| crystal | symmetry | functional | remark | energy of mixing from BN and GaN in the P-6m2 structure [meV/atom] |
|---|---|---|---|---|
| GaB<sub>5</sub>N<sub>6</sub> | P-62m | RPA@r²SCAN | doubtful: the cell and its end members may not have kept one structure | 157.1 |
| Ga2BN3 | Amm2 | RPA@r²SCAN | doubtful: the cell and its end members may not have kept one structure | 81.81 |